Ga2In4Te3Se3 (Cm) was studied in SOGGA (remark: doubtful: it includes the strain energy of another functional's geometry), where its ΔH_f equals -0.3 eV atom⁻¹.
Ta substituting for Hf (site 1 of 3) in Hf3Ti2Se9Te (P3m1) (1 in 9) was studied in r2SCAN+D3(BJ), where its density of states within about 0.4 eV of the Fermi energy equals 0.272 states/eV per atom.
the Al3P2Sb (0 1 0) surface (Imm2) (d_slab = 12.1 Å) was studied in r2SCAN, where its ionisation energy equals 4.9 eV.
Within LDA, AlNiRhY2 (Imm2) is found to have a density of states within about 0.2 eV of the Fermi energy of 0.794 states/eV per atom.
Within r2SCAN+rVV10, a 2D form of 16H polytype of CdI2 (P63mc) (2L) is found to have an electron affinity of 3.8 eV.
A (010) film of La3Au2As4 (about 8 Å thick (on the ordered crystal's own axes), with Sb for the outermost As) was studied in HSE06, where its computed band gap E_g equals 0.0 eV.
Mg3La4Y (P4/mmm) was studied in PBEsol (remark: without LO-TO splitting), where its ω_max(Γ) equals 207 cm⁻¹.
Al2Ni3Co (P4mm) was studied in PBEsol, where its unit cell dimension a equals 2.792 angstrom and its lattice parameter c equals 8.606 angstrom.
MgY3Sc3Se8 (R-3m) was studied in HSE06, where its density of states within about 0.4 eV of the Fermi energy equals 0.245 states/eV per atom.
Within HSE06, a substitutional Na impurity at the Sr site in IrSr3LiO6 (R-3c) (1/12 substitution) (remark: doubtful: the cells may differ in a second way, such as a distortion that only some of them made, so their differences needn't come from the stated change) is found to have an energy of substitution of 3.2 eV.
Within r2SCAN-L, Pd2Ca5 (C2/c) is found to have a density of states within about 0.4 eV of the Fermi energy of 0.606 states/eV per atom.
Within PBEsol+DMFT, Sr2TiTaO6 (Fm-3m) is found to have a maximum long-time d-shell magnetic moment in the paramagnetic phase of 0.266 μ_B and an instantaneous d-shell moment (maximum over sites) of 1.307 μ_B.
Within SOGGA, Ca2RhPt3 (R-3m) is found to have a density of states within about 0.4 eV of the Fermi energy of 0.543 states/eV per atom.
A neutral P vacancy in SrMoNiP2 (I-4m2) (25-atom cell) was studied in r2SCAN, where its density of states within about 0.4 eV of the Fermi energy equals 0.571 states/eV per atom.
A substitutional Zn impurity at the Ga site in GaAg2BO4 (I-4) (1/5 substitution) was studied in LDA, where its net μ_spin per cell equals 0.988 μ_B and its maximum local spin moment equals 0.065 μ_B.
the AlPt2Co3 (1 0 1) surface (P4/mmm) (d_slab = 10.4 Å) was studied in r2SCAN, where its ⟨d_NN⟩ equals 2.479 angstrom, its slab thickness between the outermost nuclei equals 9.217 angstrom and its smallest interatomic separation equals 2.233 angstrom.
Within HSE06, La6NSe3S2 (C2/m) is found to have a density of states within about 0.4 eV of the Fermi energy of 0.331 states/eV per atom.
The (100) surface of InGaPSb (Pmm2) (14.7 Å film) was studied in r2SCAN, where its electron affinity equals 4.2 eV.
Within HSE12s, the ZrAg2Cl6 (0001) surface (R-3) (d_slab = 5.8 Å) is found to have a computed E_g (direct) of 4.144 eV.
Cu6Sc5Mg (Immm) was studied in HSE06, where its ΔH_f equals -0.2 eV atom⁻¹.
InWO4 (Pmmm) was studied in PBEsol, where its computed band gap E_g equals 0.0 eV.
Within HISS, the Zn2PdMg4 (0001) surface (R-3m) (d_slab = 7.2 Å) is found to have a computed band gap E_g of 0.0 eV.
The neutral Sn vacancy (6-fold site) in SnZnMgO4 (Cm) (calculated in a cell of 28 atoms) was studied in r2SCAN50 (remark: doubtful), where its computed largest energy gap near the Fermi level equals 3.311 eV.
MgAs3P (Pc) was studied in HSE06, where its optical absorption threshold at 10 per micron equals 2.363 eV, its optical reflectance for 589 nm light equals 32.91 %, its n(589 nm) equals 3.665, its extinction coefficient κ (λ = 589 nm) equals 0.297, its n(193 nm) equals 2.064 and its extinction coefficient κ (λ = 193 nm) equals 2.682.
BaSr3La4N4Se4 (P1) was studied in r2SCAN, where its ΔH_f equals -1.9 eV atom⁻¹.
A substitutional Ta impurity at the Nb site (site 2 of 3) in SnNb5Ge2 (Fmmm) (1/20 substitution) was studied in PBEsol, where its density of states within about 0.4 eV of the Fermi energy equals 0.456 states/eV per atom.
Within PBEsol, a substitutional Te impurity at the Se site (site 2 of 3) in Ba2GeSe4 (P21/m) (1/16 substitution) is found to have an energy of substitution of 0.5 eV.
Within rev-vdW-DF2, MoW2S4Te2 (Cm) is found to have a reciprocal of the direction-averaged inverse hole effective mass of 0.904 mₑ.
the Ba3Ge4 (1 0 0) surface (Immm) (d_slab = 8.5 Å) was studied in PBEsol, where its density of states within about 0.2 eV of the Fermi energy equals 0.366 states/eV per atom.
FeTaTiHf (Fmmm) was studied in MS-PBEl, where its density of states within about 0.4 eV of the Fermi energy equals 1.010 states/eV per atom, its spin polarization P close to the Fermi level equals -1.18 % and its maximum local spin moment equals 1.103 μ_B.
A sheet of BiSb3Se4Te2 (Cm) (2 layers) was studied in rVV10, where its electron affinity equals 5.0 eV.
Within HISS, the (11-20) surface of Ta3TiC4 (R-3m) (6.2 Å film) is found to have a work function Φ of 4.2 eV.